| crystal | system | theory | vertical displacement from the sheet midplane, upward positive [angstrom] | Bader charge on the Ru atom [e] | Ru magnetic moment (Hirshfeld) [μB] | total magnetization [μB] | nearest-neighbor Ru–Se distance [angstrom] | nearest-neighbor Ru–Mo distance [angstrom] |
|---|---|---|---|---|---|---|---|---|
| lone ruthenium adatom on suspended monolayer 1H-MoSe2 with one Mo and three of its coordinating Se atoms missing, cut from the upper surface | at its energetically most favourable site | r2SCAN+rVV10 | 0.34 | 0.03 | 0.00 | 0 | 2.38 | 2.58 |